First-principles data

GGA-PBE run on InGa2Bi3 (P3m1), +2.25% biaxial strain in the (10-10) plane, other dimensions held finished: DOS near EF (about ±0.2 eV) = 0.153 states/eV per atom, ΔE vs. the undeformed cell = 7.538 meV atom⁻¹, ⟨σ∥⟩ (tension positive) = 1.614 GPa
DFT-LDA run on Cd2PbP2 (P-4m2), in the Mg2PbP2 lattice finished: DOS near EF (about ±0.2 eV) = 0.452 states/eV per atom
optB88-vdW run on CoNi2Mn (P2/m) finished: DOS near EF (about ±0.2 eV) = 1.362 states/eV per atom, ⟨vF⟩ = 2.406 10⁵ m/s, spin polarisation of the electronic states near the Fermi level = 3.31 %, maximum local spin moment = 2.386 μ_B
GGA-PBEsol run on MgCdGa (I-4m2), in the MgCdSi lattice finished: DOS near EF (about ±0.2 eV) = 0.416 states/eV per atom, ⟨vF⟩ = 11.33 10⁵ m/s